Crystal	System	Theory	Remark	H binding energy (positive if bound) relative to interstitial H 5.1 Å into amorphous Al$_{2}$O$_{3}$, Fermi level at mid-gap of GaN [eV]
O vacancy plus H close to the interface between Al$_{2}$O$_{3}$ and the (0001) face of GaN	1.1 Å into the amorphous Al2O3 from interface 1, the Ga face, (0001), of GaN against Al2O3	r2SCAN	one site in one model; includes a wider rearrangement of the stack; a lower structure may be missing; not checked against measurements	-0.33